DFT results

Q: What does DFT (PBEsol) give for V10Ru (C2/m, No. 12)?
A: The DOS within ~0.4 eV of EF is 1.273 states/eV per atom, the Hill shear modulus is 50.90 GPa, the modulus of elasticity (Hill average) is 141.4 GPa, the Poisson's ratio from the Hill-averaged bulk and shear moduli is 0.390, the vL (polycrystal) is 6.277 km/s and the shear sound speed (polycrystalline) is 2.670 km/s.

Q: What does DFT (r2SCAN) give for Ag2AlGaSSe3 (P1, No. 1)?
A: The incompressibility is 54 GPa.

Q: What does hybrid DFT (HSE06) give for Fe6Cu3PdNi2 (P4/mmm, No. 123) (remark: doubtful: it includes the strain energy of another functional's geometry)?
A: The formation energy is 0.0 eV per atom.

Task: estimate the BEEF-vdW result for Mg2Cu2BiSb (P-4m2, No. 115).
Answer: formation energy -0.2 eV per atom

Q: What does rev-vdW-DF2 give for Ga2Te2S3 (C2/m, No. 12)?
A: The electron effective mass is 0.40 m0.

Q: What does HSE06+BSE give for InSbSSe2 (P3m1, No. 156) (ε_[11-20] = +1%, uniaxial)?
A: The median photon energy hν for optical transitions is 3.317 eV.

Q: What does HISS+SOC give for Sc4SiSe2S (Pmmm, No. 47)?
A: The DOS within ~0.4 eV of EF is 0.306 states/eV per atom.

Q: What does DFT (r2SCAN) give for Zr2W3Ni (C2, No. 5) (P = 8 GPa)?
A: The DOS within ~0.2 eV of EF is 0.892 states/eV per atom.

Task: estimate the r2SCAN+SOC result for Ta2W3Ni (C2, No. 5) (P = 8 GPa).
Answer: DOS within ~0.2 eV of EF 0.881 states/eV per atom

Task: estimate the LAK result for Si5CSn4 (R3m, No. 160) (+1% equibiaxial strain in (11-20)).
Answer: DOS within ~0.2 eV of EF 0.050 states/eV per atom

Task: estimate the SevenNet-l3i5 (machine-learned potential) result for Zr4Ti4Ag3Au (I4mm, No. 107).
Answer: formation energy -0.2 eV per atom

Task: estimate the rSCAN result for Ta2B (I4/mcm, No. 140) (+4.5% (001) biaxial strain, out-of-plane dimension fixed).
Answer: DOS within ~0.2 eV of EF 0.483 states/eV per atom

Q: What does PET-OMat-S (machine-learned potential) give for Nb5Ag2 (I4/mmm) (remark: without LO-TO splitting)?
A: The highest phonon wavenumber at q = 0 (without LO–TO splitting) is 213 cm-1.

Task: estimate the hybrid DFT (HSE06) result for Na2IrF6 (P-31m) (-0.5% biaxial strain in the (0001) plane).
Answer: ε⊥ (normal to the (0001) plane) 0.515 %

Q: What does rVV10 give for C8H10N2Se6 (P1)?
A: The incompressibility is 16 GPa.

Q: What does DFT (r2SCAN) give for NaLiNb2Te4 (P-3m1, No. 164)?
A: The formation energy is -0.8 eV per atom.